HSE run on zinc-blende SiGe (space group F-43m), interstitial B, an ordered alloy, in its lowest form at each charge (remark: not checked against measurements) finished: V_rel (q = +1, E_F = VBM) = -0.1 Å3, ΔV_rel (q = +1, E_F = E_C) = -2.9 Å3, ∂E^f/∂ε_biax, (001) plane, tensile ε > 0, q = +1, E_F = VBM = 1 meV/%, dE_f/dε for uniaxial stress ∥ [110] (ε > 0 in tension, q = +1, E_F = E_VBM, min. over orientations) = -8 meV/%, maximum strain derivative of the defect formation energy over orientations, uniaxial tension along [110], charge state +1, Fermi level at the VBM = 9 meV/%
r²SCAN run on carbon-containing Σ75 asymmetric boundary (3 -4 0)/(2 -11 10) (52.2° misorientation) in NiAl (CsCl type), lowest arrangement found, 3.25 solute atoms per nm² (remark: the solute changed the boundary's structure) finished: nearest-neighbour C–Ni spacing (minimum) = 1.90 angstrom, mean atomic volume of the C solutes from Voronoi tessellation = 8.0 Å3
optB88-vdW//rev-vdW-DF2 run on Ni(CH3N(CH2)CH2CH(CH3)O) adsorbed on Ni-terminated δ-Ni2Si(100) (axes b < a < c) (remark: the same calculation in rev-vdW-DF2 missed its lab check) finished: E_form (ref. Ni(s), CH4(g), NH3(g), H2O(g), H2(g)) = 3.46 eV
PBE0-D3(BJ)//ωB97X-D3(BJ) run on gas-phase ion-pair formation e⁻ + Mo(iPr)F5 → MoF5⁻ + iPr⁺ + e⁻ (remark: not checked against measurements) finished: minimum energy thermochemically required for the reaction at 0 K = 5.20 eV